Calculations on an O atom (bonded to 2 In and 2 Zn at 2.02 to 2.21 Å) in amorphous In-Ga-Zn-O (In:Ga:Zn = 1:1:2) (defect-free, quenched sample 6) with r2SCAN with semicore states (remark: such values missed their lab check; a learned potential made the glass) yield a C_Q (e²qQ/h) of ¹⁷O of -3.48 MHz.
Calculations on an O atom (bonded to 2 In and 1 Zn; 3.41 Å from the defect) at interstitial H (charge -1; as H on metal; nearest metals In at 1.8 Å, Ga at 2.7 Å, Zn at 2.8 Å, Ga at 3.1 Å and In at 3.3 Å) in a-InGaZnO4 (low density, 4.75 g/cc) with HSE06 on r2SCAN geometries (remark: such values missed their lab check; a learned potential made the glass; usually not the lowest form at this charge) yield a C_Q (e²qQ/h) of ¹⁷O of 5.54 MHz.
With r2SCAN, we obtain for an O atom (bonded to 2 Ga and 1 Zn; 2.93 Å from the defect) at interstitial H (charge -1; as H on metal; nearest metals Ga at 1.6 Å, Ga at 2.5 Å, In at 2.7 Å, Ga at 2.9 Å and Ga at 3.4 Å) in amorphous In-Ga-Zn-O (In:Ga:Zn = 1:4:1) (remark: such values missed their lab check; a learned potential made the glass; usually not the lowest form at this charge) a C_Q (e²qQ/h) of ¹⁷O of 5.26 MHz and an electric-field-gradient (EFG) asymmetry η of 0.46.
Calculations on an O atom (bonded to 2 In and 2 Zn; 3.87 Å from the defect) at interstitial H (charge +1; as a hydroxyl; nearest metals Zn at 2.3 Å, Zn at 2.3 Å, Zn at 2.5 Å, Zn at 2.5 Å and In at 2.6 Å) in amorphous In-Zn oxide (In:Zn = 1:3) with HSE06 on r2SCAN geometries (remark: such values missed their lab check; a learned potential made the glass) yield a C_Q (e²qQ/h) of ¹⁷O of 2.59 MHz.
With HSE06 on r2SCAN geometries, we obtain for an O atom (bonded to 2 Ga and 1 Zn; to 1 In, 2 Ga and 1 Zn without the defect; 2.85 Å from the defect) at interstitial H (charge -1; as a hydroxyl; nearest metals Ga at 2.4 Å, Zn at 2.5 Å, In at 3.1 Å, Ga at 3.4 Å and Zn at 3.7 Å) in amorphous In-Ga-Zn oxide (In:Ga:Zn = 1:3:2) (remark: such values missed their lab check; a learned potential made the glass; it may ionize in a larger cell; metals trap two of the electrons, and in HSE06 such forms are almost never as stable as charge +1) a C_Q (e²qQ/h) of ¹⁷O of 4.76 MHz.
Calculations on an O atom (bonded to 3 In at 2.07 to 2.15 Å) in amorphous In-Ga-Zn-O (In:Ga:Zn = 2:1:1) (defect-free, quenched sample 1) with r2SCAN with semicore states (remark: such values missed their lab check; a learned potential made the glass; the sign means little, as η is near 1) yield a C_Q (e²qQ/h) of ¹⁷O of -5.13 MHz.
Calculations on an O atom (neighbours Ga at 1.89 Å (which has 5 O), Ga at 1.92 Å (5 O), In at 2.13 Å (5 O); 2.59 Å from the defect) at an O vacancy holding one H (charge +1; as H on metal; the missing O was bonded to 3 In and 1 Ga; nearest metals Ga at 2.1 Å, In at 2.2 Å, In at 2.3 Å, In at 2.6 Å and Zn at 3.6 Å) in amorphous In-Ga-Zn-O (In:Ga:Zn = 3:2:1) with HSE06 on r2SCAN geometries (remark: such values missed their lab check; a learned potential made the glass; the sign means little, as η is near 1) yield a C_Q (e²qQ/h) of ¹⁷O of 4.96 MHz and an electric-field-gradient (EFG) asymmetry η of 0.99.
With r2SCAN, we obtain for an O atom (bonded to 4 In; 2.78 Å from the defect) at an O vacancy holding one H (charge +1; as H on metal; the missing O was bonded to 3 In; nearest metals In at 2.0 Å, In at 2.1 Å, In at 2.8 Å, In at 3.3 Å and In at 3.7 Å) in amorphous In-Zn mixed oxide with a molar In-to-Zn ratio of 2:1 (remark: such values missed their lab check; a learned potential made the glass) a C_Q (e²qQ/h) of ¹⁷O of -1.48 MHz and an electric-field-gradient (EFG) asymmetry η of 0.60.
With HSE06 on r2SCAN geometries, we obtain for an O atom (bonded to 1 In and 3 Zn; 3.30 Å from the defect) at interstitial H (charge +1; as a hydroxyl; nearest metals Zn at 2.4 Å, Ga at 2.5 Å, Zn at 2.7 Å, Zn at 2.7 Å and Zn at 2.7 Å) in amorphous In-Ga-Zn-O (In:Ga:Zn = 1:1:4) (remark: such values missed their lab check; a learned potential made the glass; includes a lasting rearrangement of the glass) a C_Q (e²qQ/h) of ¹⁷O of 3.03 MHz.
With r2SCAN, we obtain for an O atom (bonded to 2 In and 2 Zn at 1.92 to 2.26 Å) in amorphous In-Ga-Zn-O (In:Ga:Zn = 5:1:6) (defect-free, quenched sample 4) (remark: such values missed their lab check; a learned potential made the glass; the sign means little, as η is near 1) a C_Q (e²qQ/h) of ¹⁷O of -2.00 MHz and an electric-field-gradient (EFG) asymmetry η of 0.95.
Calculations on an O atom (bonded to 4 In at 2.15 to 2.31 Å) in amorphous In-Ga-Zn-O (In:Ga:Zn = 3:1:1) (defect-free, quenched sample 2) with LAK on r2SCAN geometries (remark: such values missed their lab check; a learned potential made the glass; the sign means little, as η is near 1) yield a C_Q (e²qQ/h) of ¹⁷O of -1.82 MHz.
Calculations on an O atom (bonded to 3 In; 3.82 Å from the defect) at an O vacancy (charge 0; the missing O was bonded to 3 In; nearest metals In at 1.7 Å, In at 2.1 Å, In at 2.3 Å, In at 3.3 Å and In at 4.0 Å) in amorphous In2O3 with r2SCAN (remark: such values missed their lab check; a learned potential made the glass; the structure isn't a minimum in HSE06; it may ionize in a larger cell) yield a C_Q (e²qQ/h) of ¹⁷O of 3.61 MHz and an electric-field-gradient (EFG) asymmetry η of 0.32.